Computed values

Q: What does vdW-DF-cx give for a Li-on-Au substitution ($\mathrm{Li_{Au}}$) in Sr$_{2}$Pt$_{3}$AuSi$_{4}$ [P-4m2, No. 115] (1 out of 4) (remark: doubtful: it includes the strain energy of another functional's geometry)?
A: The substitution energy is 0.16 eV.

Q: What does MACE-MPA-0 (machine-learned potential) give for a P-on-S substitution ($\mathrm{P_{S}}$) (next to 2 Cd, 1 Cu and 1 Ga) in CuCdGaS$_{3}$ [Cm, No. 8] (1 out of 18)?
A: The substitution energy is 1.13 eV.

Q: What does MACE-MPA-0 (machine-learned potential) give for a Si-on-O substitution ($\mathrm{Si_{O}}$) (next to 3 Ga) in InGaZnO$_{4}$ [R3m, No. 160] (1 out of 28)?
A: The substitution energy is 6.06 eV.

Q: What does HSE06 give for a Ni-on-Nb substitution ($\mathrm{Ni_{Nb}}$) in Nb$_{2}$O$_{5}$ [P-1, No. 2] (1 out of 8) (remark: doubtful: it includes the strain energy of another functional's geometry)?
A: The substitution energy is 10.61 eV.

Task: estimate the PBEsol result for an As-on-Se substitution ($\mathrm{As_{Se}}$) (next to 3 Cr and 1 In) in InCr$_{4}$CoSe$_{8}$ [I-4m2, No. 119] (1 out of 16).
Answer: substitution energy 0.78 eV

Q: What does PET-OMat-S+D3(BJ) (machine-learned potential) give for an As-on-Se substitution ($\mathrm{As_{Se}}$) (site 3 of 3) in ordered InSe$_{0.75}$S$_{0.25}$ [P6$_{3}$mc, No. 186] (1 out of 18)?
A: The substitution energy is 1.49 eV.

Task: estimate the optB86b-vdW result for Ag substituting for Mg in MgWPt2 [P4/mmm] (1 in 8) (remark: doubtful: it includes the strain energy of another functional's geometry).
Answer: substitution energy 0.84 eV

Q: What does PBEsol give for a Ga-on-Al substitution ($\mathrm{Ga_{Al}}$) in ordered Hf$_{0.5}$Ti$_{1.5}$Al [P-3m1, No. 164] (1 out of 12)?
A: The substitution energy is -0.33 eV.

Q: What does PBEsol give for a Se-on-O substitution ($\mathrm{Se_{O}}$) (site 1 of 3) in NaPb$_{2}$O$_{6}$I [P2$_{1}$/c, No. 14] (1 out of 24)?
A: The substitution energy is 2.98 eV.

Task: estimate the PET-OMAD-S (machine-learned potential) result for a Zn-on-Mg substitution ($\mathrm{Zn_{Mg}}$) in MgAu$_{5}$Ag$_{2}$ [C2/m, No. 12] (1 out of 4).
Answer: substitution energy 1.06 eV

Task: estimate the HSE06 result for a Cu-on-Pd substitution ($\mathrm{Cu_{Pd}}$) in TaPd$_{2}$ [Immm, No. 71] (1 out of 18) (remark: doubtful: the cells may differ in a second way, such as a distortion that only some of them made, so their differences needn't come from the stated change).
Answer: substitution energy 0.93 eV

Q: What does HSE06+D3(BJ) give for a Te-on-S substitution ($\mathrm{Te_{S}}$) (site 3 of 5) in ZrSn$_{3}$S$_{5}$Se$_{3}$ [P3m1, No. 156] (1 out of 15)?
A: The substitution energy is 1.31 eV.

Q: What does PET-OMat-S (machine-learned potential) give for a Bi-on-Cu substitution ($\mathrm{Bi_{Cu}}$) in tetragonal SrCuO$_{2}$ (1 out of 8)?
A: The substitution energy is 0.21 eV.

Q: What does vdW-DF-cx give for a Pb-on-Ge substitution ($\mathrm{Pb_{Ge}}$) in CaIrO3-type MgGeO$_{3}$ (1 out of 6) (remark: doubtful: it includes the strain energy of another functional's geometry)?
A: The substitution energy is 3.73 eV.

Q: What does r²SCAN give for a S-on-O substitution ($\mathrm{S_{O}}$) in Sc$_{6}$Al$_{2}$O [Fm-3m, No. 225] (1 out of 4)?
A: The substitution energy is 3.29 eV.

Q: What does PBEsol give for a Sn-on-Al substitution ($\mathrm{Sn_{Al}}$) in L21 NbRu$_{2}$Al (1 out of 8)?
A: The substitution energy is 1.35 eV.

Task: estimate the r2SCAN+D3(BJ)-ATM result for Ra substituting for Cs in Cs2KMoF6 [Fm-3m] (1 in 6).
Answer: substitution energy 0.90 eV

Q: What does r2SCAN+rVV10 give for Ti substituting for Sc (site 2 of 2) in YScO3 [R3] (1 in 8)?
A: The substitution energy is 2.06 eV.

Q: What does r²SCAN give for a Ni-on-Co substitution ($\mathrm{Ni_{Co}}$) in Sc$_{2}$RuCo [P4/mmm, No. 123] (1 out of 8)?
A: The substitution energy is -0.63 eV.

Task: estimate the PBEsol result for a Ga-on-Pb substitution ($\mathrm{Ga_{Pb}}$) in scrutinyite (PbO$_{2}$) (1 out of 8).
Answer: substitution energy -0.53 eV

Q: What does HSE06 give for Ag substituting for Au in L10 AuCu [P4/mmm] (1 in 16)?
A: The substitution energy is 0.24 eV.

Task: estimate the SG4 result for an Ag-on-Li substitution ($\mathrm{Ag_{Li}}$) (next to 6 Cl) in ordered LiCl$_{0.75}$Br$_{0.25}$ [Pm-3m, No. 221] (1 out of 16).
Answer: substitution energy 2.93 eV

Task: estimate the PET-OMat-S (machine-learned potential) result for a Bi-on-Hf substitution ($\mathrm{Bi_{Hf}}$) (next to 6 Se) in a sheet of ordered Hf$_{0.6}$Zr$_{0.4}$S$_{0.8}$Se$_{1.2}$ (1 out of 6).
Answer: substitution energy 3.80 eV

Q: What does r²SCAN give for an Al-on-Sn substitution ($\mathrm{Al_{Sn}}$) in La$_{2}$Pt$_{3}$Sn [P6$_{3}$/mmc, No. 194] (1 out of 6)?
A: The substitution energy is -0.17 eV.

Task: estimate the PET-OMat-S (machine-learned potential) result for an As-on-Te substitution ($\mathrm{As_{Te}}$) in ordered Cd$_{0.75}$Hg$_{0.25}$Se$_{0.5}$Te$_{0.5}$ [Amm2, No. 38] (1 out of 8).
Answer: substitution energy 1.07 eV

Q: What does PET-OMat-S (machine-learned potential) give for a Cd-on-Mg substitution ($\mathrm{Cd_{Mg}}$) in MgZr$_{2}$N$_{3}$ [Pnma, No. 62] (1 out of 8)?
A: The substitution energy is 3.35 eV.

Q: What does optB86b-vdW give for a P-on-Se substitution ($\mathrm{P_{Se}}$) (site 3 of 4) in TiSnS$_{2}$Se$_{2}$ [P3m1, No. 156] (1 out of 16) (remark: doubtful: it includes the strain energy of another functional's geometry)?
A: The substitution energy is 1.32 eV.

Task: estimate the LDA result for a Ni-on-Au substitution ($\mathrm{Ni_{Au}}$) (next to 6 Ga and 3 Sc) in ScAuGa [P31m, No. 157] (1 out of 9) (remark: doubtful: it includes the strain energy of another functional's geometry).
Answer: substitution energy -0.05 eV

Q: What does r²SCAN give for a Hf-on-Sb substitution ($\mathrm{Hf_{Sb}}$) in BaSb$_{2}$B$_{2}$O$_{7}$ [R32, No. 155] (1 out of 8) (remark: doubtful)?
A: The substitution energy is -2.53 eV.

Task: estimate the r2SCAN+rVV10 result for an In-on-Sn substitution ($\mathrm{In_{Sn}}$) in CdSnPSb [I2$_{1}$2$_{1}$2$_{1}$, No. 24] (1 out of 8) (remark: doubtful: it includes the strain energy of another functional's geometry).
Answer: substitution energy -0.06 eV

Q: What does mBEEF give for Ta substituting for Hf (next to 2 C and 1 N) in Hf4CN [Cmmm] (1 in 16) (remark: doubtful: it includes the strain energy of another functional's geometry)?
A: The substitution energy is 0.36 eV.

Task: estimate the PET-OMAD-S (machine-learned potential) result for an Ag-on-vanadium substitution ($\mathrm{Ag_{V}}$) in L10 VRh (1 out of 16).
Answer: substitution energy 1.42 eV